[r2SCAN+rVV10] Cs2LiInAs2 (Ibam): formation energy from the elements = -0.72 eV/atom
[DFT-r2SCAN] NdCuOSe (P4/nmm): formation energy from the elements = -2.14 eV/atom
[DFT-r2SCAN] Ti4Ni2In5 (P2/m): formation energy from the elements = -0.32 eV/atom
[DFT-r2SCAN] Ti4TaZn3 (P4/mmm): formation energy from the elements = -0.16 eV/atom
[r2SCAN+rVV10] Cs3Sn2Br5Cl2 (I4/mmm): formation energy from the elements = -1.55 eV/atom
[DFT-r2SCAN] Li2MnTiSe4 (P2/m): formation energy from the elements = -1.24 eV/atom
[DFT-r2SCAN] DyCu4Au (F-43m): formation energy from the elements = -0.37 eV/atom
[DFT-r2SCAN] HfZrIr4Zn2 (P4/mmm): formation energy from the elements = -0.77 eV/atom